DFT results

Within DFT-r2SCAN, Cu4ZnAl in Amm2 is found to have an atomic volume of 12.2 Å³/atom. Within DFT-r2SCAN, manganese aluminum in P-1 is found to have an atomic volume of 13.9 Å³/atom. LaGeTaO6 in P312 was studied in DFT-r2SCAN, where its atomic volume equals 13.2 Å³/atom. Within r2SCAN+U, ZnFe2(AsO3)2(OH)2 in C2/m is found to have an atomic volume of 12.7 Å³/atom. Ga2W3Mo3Te6 in P-6 was studied in r2SCAN+rVV10, where its atomic volume equals 24.2 Å³/atom. silicon monotelluride in R3m was studied in DFT-r2SCAN, where its atomic volume equals 25.4 Å³/atom. Within DFT-HSE06, Sc7ZrV7O29(CO3) in Cm is found to have an atomic volume of 11.6 Å³/atom. MoCo2Zn in Fm-3m was studied in DFT-r2SCAN, where its atomic volume equals 12.3 Å³/atom.